Computed values

PET-OMAD-S (machine-learned potential) gives Sr2SnH8 (C2/m) (+2% biaxial strain in the (001) plane) a strain energy E$_{s}$ of 1.984 meV/atom and a mean biaxial stress (tension positive) of 1.070 GPa.
GFN1-xTB (tight binding) predicts that delta′-Ti$_{2}$N (+0.75% isotropic strain within the (110) plane) has a strain energy E$_{s}$ of 1.326 meV/atom and a mean biaxial stress (tension positive) of 1.964 GPa.
PET-OMat-S (machine-learned potential) predicts that ordered Sn$_{0.4}$Ge$_{0.3}$Si$_{0.3}$ (Imm2, orthorhombic) (-1.5% isotropic strain within the (001) plane) has a strain energy E$_{s}$ of 3.361 meV/atom and a mean biaxial stress (tension positive) of -1.306 GPa.
PET-OMAD-S (machine-learned potential) predicts that CuAu-type InCuS$_{2}$ (-0.8% isotropic strain within the (001) plane) has a strain energy E$_{s}$ of 0.594 meV/atom and a mean biaxial stress (tension positive) of -0.570 GPa.
PBEsol gives Al$_{2}$Co$_{3}$Fe (P4/mmm, tetragonal) (uniaxially strained by +1% along [001]) a strain energy E$_{s}$ of 0.683 meV/atom and a stress along the uniaxial loading direction (positive for tension) of 1.874 GPa.
PET-MAD-S 1.6+D3(BJ) (machine-learned potential) predicts that In$_{3}$PAsSb (Pm, monoclinic) (uniaxially strained by -2.4% along [100]) has a strain energy E$_{s}$ of 3.411 meV/atom and a stress along the uniaxial loading direction (positive for tension) of -1.557 GPa.
MACE-MPA-0 (machine-learned potential) gives Fe2TeSeS2 (Pm) (+3% biaxial strain in the (100) plane, other dimensions held) a strain energy E$_{s}$ of 17.85 meV/atom and a mean biaxial stress (tension positive) of 5.364 GPa.
r2SCAN predicts that PtN$_{2}$ (Pa$\bar{3}$, cubic) (uniaxially strained by +1.5% along [001]) has a strain energy E$_{s}$ of 4.641 meV/atom and a stress along the uniaxial loading direction (positive for tension) of 10.39 GPa.
SevenNet-l3i5 (machine-learned potential) predicts that CuAgGeS3 (Cm) (-1.5% biaxial strain in the (001) plane) has a strain energy E$_{s}$ of 2.002 meV/atom and a mean biaxial stress (tension positive) of -1.040 GPa.
MACE-MPA-0 (machine-learned potential) predicts that Ni2CuIn2 (P-3m1) (+3% biaxial strain in the (0001) plane, other dimensions held) has a strain energy E$_{s}$ of 17.94 meV/atom and a mean biaxial stress (tension positive) of 5.407 GPa.
rigid-ion Morse (force field) gives kyanite (Al2SiO5) (P-1) (-3.6% biaxial strain in the (100) plane) a strain energy E$_{s}$ of 32.03 meV/atom and a mean biaxial stress (tension positive) of -16.25 GPa.
r2SCAN+rVV10 predicts that ordered Mo$_{0.25}$W$_{0.75}$Te$_{2}$ (Imm2, orthorhombic) (ε$_{biax}$ = +2% in the (010) plane, all other strains zero) (remark: doubtful: two programs disagree under rev-vdW-DF2) has a strain energy E$_{s}$ of 9.961 meV/atom.
r2SCAN gives ordered Na$_{0.5}$Li$_{0.5}$BC (P$\bar{6}$m2, hexagonal) (uniaxially strained by +1% along [0001]) a strain energy E$_{s}$ of 0.496 meV/atom and a stress along the uniaxial loading direction (positive for tension) of 2.041 GPa.
PET-OMat-S (machine-learned potential) gives Al$_{2}$GaScO$_{6}$ (P$\bar{3}$m1, trigonal) (uniaxially strained by +1.5% along [0001]) a strain energy E$_{s}$ of 1.927 meV/atom and a stress along the uniaxial loading direction (positive for tension) of 3.928 GPa.
r2SCAN gives CrTa$_{11}$ (Cmmm, orthorhombic) (ε$_{biax}$ = +2.4% in the (001) plane, all other strains zero) (remark: doubtful) a strain energy E$_{s}$ of 25.86 meV/atom.
HSE06 predicts that IrCuMo$_{4}$WTa (Pmm2, orthorhombic) (+2% isotropic strain within the (010) plane) has a strain energy E$_{s}$ of 19.98 meV/atom and a mean biaxial stress (tension positive) of 10.20 GPa.
r2SCAN+D3(BJ) predicts that TiSn3SSe7 (P3m1) (-1.5% biaxial strain in the (0001) plane) has a strain energy E$_{s}$ of 5.113 meV/atom and a mean biaxial stress (tension positive) of -2.254 GPa.
vdW-DF-C09 gives PbBi2S4 (R-3m) (-2% biaxial strain in the (0001) plane) a strain energy E$_{s}$ of 6.077 meV/atom and a mean biaxial stress (tension positive) of -1.925 GPa.
PBEsol gives stannite ZnCu$_{2}$GeSe$_{4}$ (I$\bar{4}$2m, tetragonal) (+2.25% isotropic strain within the (110) plane) a strain energy E$_{s}$ of 7.924 meV/atom and a mean biaxial stress (tension positive) of 2.628 GPa.
HSE06 predicts that ZnNaCs$_{2}$F$_{6}$ (Fm$\bar{3}$m, cubic) (-1% isotropic strain within the (111) plane) has a strain energy E$_{s}$ of 0.744 meV/atom and a mean biaxial stress (tension positive) of -0.736 GPa.
PBEsol gives ordered Mg$_{0.2}$Zn$_{0.8}$O (Immm, orthorhombic) (ε$_{biax}$ = +2% in the (001) plane, all other strains zero) a strain energy E$_{s}$ of 9.153 meV/atom and a mean biaxial stress (tension positive) of 7.630 GPa.
N12 predicts that ordered In$_{0.75}$Ga$_{0.25}$As$_{0.5}$Sb$_{0.5}$ (Amm2, orthorhombic) (+2% isotropic strain within the (010) plane) has a strain energy E$_{s}$ of 6.670 meV/atom and a mean biaxial stress (tension positive) of 1.799 GPa.
MACE-MPA-0 (machine-learned potential) gives Sc4IrNi2Zn (R-3m) (-0.5% uniaxial strain along [1-100]) a strain energy E$_{s}$ of 0.164 meV/atom and a stress along the uniaxial loading direction (positive for tension) of -0.626 GPa.
PET-OMat-S (machine-learned potential) predicts that Sc2GeO5 (C2/c) (+1% uniaxial strain along [010]) has a strain energy E$_{s}$ of 0.697 meV/atom and a stress along the uniaxial loading direction (positive for tension) of 1.719 GPa.
PBEsol gives NaCl$_{3}$ (R$\bar{3}$m, rhombohedral) (uniaxially strained by +0.5% along [1$\bar{1}$00]) a strain energy E$_{s}$ of -0.077 meV/atom and a stress along the uniaxial loading direction (positive for tension) of 0.017 GPa.
r2SCAN+rVV10 predicts that C$_{10}$H$_{10}$O$_{2}$S$_{2}$ (C2/c, monoclinic) (-1.5% isotropic strain within the (010) plane) has a strain energy E$_{s}$ of 0.528 meV/atom and a mean biaxial stress (tension positive) of -0.606 GPa.
MACE-MPA-0 (machine-learned potential) predicts that Ga$_{3}$ZnNi$_{4}$La$_{2}$ (P$\bar{4}$m2, tetragonal) (uniaxially strained by -2.4% along [110]) has a strain energy E$_{s}$ of 0.798 meV/atom and a stress along the uniaxial loading direction (positive for tension) of -0.608 GPa.
PET-MAD-S 1.6+D3(BJ) (machine-learned potential) predicts that YTaO4 (Cmc21) (+3% uniaxial strain along [001]) has a strain energy E$_{s}$ of 6.544 meV/atom and a stress along the uniaxial loading direction (positive for tension) of 5.449 GPa.
PET-OMAD-S (machine-learned potential) predicts that ZrTiTa2N4 (Pmm2) (+2% biaxial strain in the (001) plane) has a strain energy E$_{s}$ of 14.27 meV/atom and a mean biaxial stress (tension positive) of 10.65 GPa.
Stillinger-Weber (force field) predicts that HgZn3SSe3 (Cm) (+2.4% biaxial strain in the (001) plane) has a strain energy E$_{s}$ of 8.475 meV/atom and a mean biaxial stress (tension positive) of 2.416 GPa.
MACE-MPA-0 (machine-learned potential) predicts that HfWN2 (P-6) (-0.8% biaxial strain in the (10-10) plane) has a strain energy E$_{s}$ of -1.461 meV/atom and a mean biaxial stress (tension positive) of 0.451 GPa.
CHGNet 0.3.0 (machine-learned potential) predicts that GaRuCl$_{6}$ (R$\bar{3}$, rhombohedral) (-3% isotropic strain within the (0001) plane) has a strain energy E$_{s}$ of 3.734 meV/atom and a mean biaxial stress (tension positive) of -1.016 GPa.